Calculated properties

formula  space group  method  result
Co9Ge4H2 (111)  Fmm2  r2SCAN  surface energy γ 1.3 J/m²
Y2O2Se  P-3m1  a thermal average over PBEsol's bands (fitted to HSE06's)  n-type conductivity effective mass from HSE06 bands 0.648 mₑ